compound  symmetry  system  theory  remark  result  observed
L12 FePd3  Pm-3m  -  DFT-PBEsol  -  net magnetization 1.08 μB per atom  saturation moment per atom 1.09 μB (Cu3Au type, 0 K, ordered state)
Cd2GaIn3O8  R-3m  -  MACE-MPA-0 (machine-learned potential)  -  formation enthalpy -1.64 eV per atom  -
Ni5Pd2Pt  Cmmm, No. 65  -  DFT-PBE  -  density of states N(E) averaged over approximately E_F ± 0.2 eV 1.537 states/eV per atom; spin polarisation of the electronic states near the Fermi level -72.78 %; maximum local spin moment 0.787 Bohr magnetons  -
AlFe3O6  R3, No. 146  -  PET-OMat-S (machine-learned potential)  without LO-TO splitting  maximum zone-center phonon frequency (no LO-TO splitting) 649 1/cm  -
diamond-cubic Ge  Fd-3m, No. 227  -  Tersoff (force field)  -  energy difference ΔE with respect to the P43212 phase -484.7 meV/atom  -
Bi2SeTe2  -  nanosheet  DFT-PBE  -  electron affinity (EA) 4.24 eV  -
As5In6Sb  P3m1, No. 156  -3% (11-20) biaxial strain  DFT-PBEsol  -  atomic volume 28.2 Å³ per atom  -
CaHfIrO6Sr  I-4, No. 82  -  DFT-PBEsol  -  unit cell dimension a 5.563 Å; lattice constant c 8.042 Å; D_calc 7.932 g/cm3; mean NN distance 2.101 Å; minimum first-shell distance around O 1.990 Å; maximum distance from O to its first-shell neighbors 2.044 Å  -
PtRu  R-3m, No. 166  -  DFT-r2SCAN  without LO-TO splitting  maximum zone-center phonon frequency (no LO-TO splitting) 210 1/cm  -
GeSc2Te4  Cmme, No. 67  -  DFT-PBEsol  -  relative energy vs. I-4m2 ordering 7.929 meV/atom  -
F2GeO4V2  Pnma, No. 62  +1% (100) biaxial strain  DFT-r2SCAN  -  maximum distance from V to its first-shell neighbors 2.023 Å; lattice strain Δd/d_0 of the (100) planes -1.850 %  -
lithium niobate-type GeO3Zn  -  -  DFT-PBEsol  -  atomic volume 9.6 Å³ per atom  -